Computed values

MgTe/CdTe heterojunction (substrate: MgTe(001)) by HSE06+SOC -> conduction band offset of CdTe with respect to MgTe -1.01 eV, valence band offset of MgTe with respect to CdTe -0.731 eV, calculated band gap of MgTe 3.00 eV, calculated band gap of CdTe 1.26 eV
In<sub>0.25</sub>Al<sub>0.75</sub>As<sub>0.8125</sub>P<sub>0.1875</sub>/In<sub>0.3125</sub>Al<sub>0.375</sub>Ga<sub>0.3125</sub>As<sub>0.0625</sub>P<sub>0.9375</sub> heterojunction (substrate: GaAs(001)) by HSE06+SOC -> conduction band offset of In<sub>0.3125</sub>Al<sub>0.375</sub>Ga<sub>0.3125</sub>As<sub>0.0625</sub>P<sub>0.9375</sub> with respect to In<sub>0.25</sub>Al<sub>0.75</sub>As<sub>0.8125</sub>P<sub>0.1875</sub> 0.0237 eV, valence band offset of In<sub>0.25</sub>Al<sub>0.75</sub>As<sub>0.8125</sub>P<sub>0.1875</sub> with respect to In<sub>0.3125</sub>Al<sub>0.375</sub>Ga<sub>0.3125</sub>As<sub>0.0625</sub>P<sub>0.9375</sub> 0.201 eV, calculated band gap of In<sub>0.25</sub>Al<sub>0.75</sub>As<sub>0.8125</sub>P<sub>0.1875</sub> 1.85 eV, calculated band gap of In<sub>0.3125</sub>Al<sub>0.375</sub>Ga<sub>0.3125</sub>As<sub>0.0625</sub>P<sub>0.9375</sub> 2.08 eV
AlAs/Al<sub>0.25</sub>Ga<sub>0.75</sub>As<sub>0.5</sub>P<sub>0.5</sub> heterojunction (substrate: Al<sub>0.75</sub>Ga<sub>0.25</sub>As(110)) by HSE06+SOC -> conduction band offset of Al<sub>0.25</sub>Ga<sub>0.75</sub>As<sub>0.5</sub>P<sub>0.5</sub> with respect to AlAs 0.172 eV, valence band offset of AlAs with respect to Al<sub>0.25</sub>Ga<sub>0.75</sub>As<sub>0.5</sub>P<sub>0.5</sub> -0.282 eV, calculated band gap of AlAs 1.99 eV, calculated band gap of Al<sub>0.25</sub>Ga<sub>0.75</sub>As<sub>0.5</sub>P<sub>0.5</sub> 1.88 eV
KTaO<sub>3</sub>/BaTiO<sub>3</sub> heterojunction (substrate: BaTiO<sub>3</sub>(001)) by a dielectric-dependent hybrid+SOC (remark: this method failed a lab check: barrier for electrons) -> conduction band offset of BaTiO<sub>3</sub> with respect to KTaO<sub>3</sub> -0.168 eV
Si<sub>0.25</sub>Ge<sub>0.6875</sub>Sn<sub>0.0625</sub>/Ge heterojunction (substrate: Ge(110)) by HSE06+SOC -> conduction band offset of Ge with respect to Si<sub>0.25</sub>Ge<sub>0.6875</sub>Sn<sub>0.0625</sub> -0.0278 eV, valence band offset of Si<sub>0.25</sub>Ge<sub>0.6875</sub>Sn<sub>0.0625</sub> with respect to Ge -0.0898 eV, calculated band gap of Si<sub>0.25</sub>Ge<sub>0.6875</sub>Sn<sub>0.0625</sub> 0.834 eV, calculated band gap of Ge 0.716 eV
In0.75Al0.25As0.5P0.5/In0.75Al0.25As on InP(001) by HSE06+SOC -> conduction band offset of In<sub>0.75</sub>Al<sub>0.25</sub>As with respect to In<sub>0.75</sub>Al<sub>0.25</sub>As<sub>0.5</sub>P<sub>0.5</sub> -0.223 eV, valence band offset of In<sub>0.75</sub>Al<sub>0.25</sub>As<sub>0.5</sub>P<sub>0.5</sub> with respect to In<sub>0.75</sub>Al<sub>0.25</sub>As -0.276 eV, calculated band gap of In<sub>0.75</sub>Al<sub>0.25</sub>As<sub>0.5</sub>P<sub>0.5</sub> 1.38 eV, calculated band gap of In<sub>0.75</sub>Al<sub>0.25</sub>As 0.878 eV
GaAs/Al<sub>0.125</sub>Ga<sub>0.875</sub>As<sub>0.25</sub>P<sub>0.75</sub> heterojunction (substrate: GaAs(001)) by HSE06+SOC -> conduction band offset of Al<sub>0.125</sub>Ga<sub>0.875</sub>As<sub>0.25</sub>P<sub>0.75</sub> with respect to GaAs 0.109 eV, valence band offset of GaAs with respect to Al<sub>0.125</sub>Ga<sub>0.875</sub>As<sub>0.25</sub>P<sub>0.75</sub> 0.274 eV, calculated band gap of GaAs 1.30 eV, calculated band gap of Al<sub>0.125</sub>Ga<sub>0.875</sub>As<sub>0.25</sub>P<sub>0.75</sub> 1.69 eV
Hg0.0625Zn0.6875Cd0.25Se/Ga0.0625Al0.9375As heterojunction (substrate: Ga0.0625Al0.9375As(110)) by HSE06+SOC (remark: this method failed a lab check: barrier for electrons) -> conduction band offset of Ga0.0625Al0.9375As with respect to Hg0.0625Zn0.6875Cd0.25Se 0.537 eV
AlAs/GaAs0.8125Sb0.1875 on GaAs(001) by HSE06+SOC -> conduction band offset of GaAs<sub>0.8125</sub>Sb<sub>0.1875</sub> with respect to AlAs -0.0795 eV, valence band offset of AlAs with respect to GaAs<sub>0.8125</sub>Sb<sub>0.1875</sub> -0.903 eV, calculated band gap of AlAs 1.97 eV, calculated band gap of GaAs<sub>0.8125</sub>Sb<sub>0.1875</sub> 0.989 eV
In<sub>0.8125</sub>Al<sub>0.1875</sub>As<sub>0.5</sub>P<sub>0.5</sub>/Ga<sub>0.0625</sub>In<sub>0.9375</sub>P heterojunction (substrate: InP(001)) by HSE06+SOC -> conduction band offset of Ga0.0625In0.9375P with respect to In0.8125Al0.1875As0.5P0.5 -0.0245 eV, valence band offset of In0.8125Al0.1875As0.5P0.5 with respect to Ga0.0625In0.9375P 0.144 eV, calculated band gap of In<sub>0.8125</sub>Al<sub>0.1875</sub>As<sub>0.5</sub>P<sub>0.5</sub> 1.25 eV, calculated band gap of Ga0.0625In0.9375P 1.36 eV
GaSb/In0.9375Ga0.0625As0.6875Sb0.3125 on GaSb(001) by HSE06+SOC (remark: a layer has next to no gap) -> conduction band offset of In<sub>0.9375</sub>Ga<sub>0.0625</sub>As<sub>0.6875</sub>Sb<sub>0.3125</sub> with respect to GaSb -0.798 eV, valence band offset of GaSb with respect to In<sub>0.9375</sub>Ga<sub>0.0625</sub>As<sub>0.6875</sub>Sb<sub>0.3125</sub> 0.234 eV, calculated band gap of GaSb 0.589 eV, calculated band gap of In<sub>0.9375</sub>Ga<sub>0.0625</sub>As<sub>0.6875</sub>Sb<sub>0.3125</sub> 0.0250 eV
InP/In<sub>0.875</sub>Al<sub>0.125</sub>As<sub>0.125</sub>P<sub>0.875</sub> heterojunction (substrate: InP(001)) by HSE06+SOC -> conduction band offset of In<sub>0.875</sub>Al<sub>0.125</sub>As<sub>0.125</sub>P<sub>0.875</sub> with respect to InP 0.107 eV, valence band offset of InP with respect to In<sub>0.875</sub>Al<sub>0.125</sub>As<sub>0.125</sub>P<sub>0.875</sub> -0.0311 eV, calculated band gap of InP 1.38 eV, calculated band gap of In<sub>0.875</sub>Al<sub>0.125</sub>As<sub>0.125</sub>P<sub>0.875</sub> 1.46 eV